First-principles data

Crystal; Space group; Theory; Remark; Result
Ti3Ta2C4; C2/m; r2SCAN+DMFT at 600 K with a fixed double counting, paramagnetic; -; "paramagnetic DMFT band gap 0.0 eV; m*/m_DFT from DMFT 1.05; DMFT Sommerfeld coefficient Cel/T per formula unit 5.7 mJ/(mol K²); largest instantaneous local magnetic moment along one axis from DMFT 1.51 μ_B; largest long-lived local moment along one axis in paramagnetic DMFT 0.05 μ_B"
tetragonal Si₂BAs; I-42d, No. 122; r2SCAN; -; "ρ 3.63 g/cm³; energy above the convex hull of competing phases 18 meV/atom"
Ti2MnFeRuCu; Pmm2; r2SCAN; the magnetic order is undecided; magnetic moment 0.16 Bohr magnetons per atom
monoclinic LiCu₃MnTeO₆; C2, No. 5; r2SCAN+U; -; magnetic moment 0.00 Bohr magnetons per atom